At the WC level, tetragonal RuFeV2Ta4 (P4/mmm) (1:1 superlattice) (remark: doubtful) shows a MCA energy (positive for easy-axis anisotropy) of -0.057 meV atom⁻¹.
At the PBEsol level, tetragonal Cu6CrHf (P4/mmm) (1:1 superlattice) (remark: doubtful) shows a net magnetic moment μ of 0.57 μ_B/atom.
According to HSE06, eta-Sn4Au (Ccce) has a calculated VBM–CBM gap of 0.00 eV.
At the r2SCAN+rVV10 level, an ultrathin sheet of PbAt2 (parallel-stacked bilayer, At on top of Pb) shows an ionisation energy of 5.99 eV.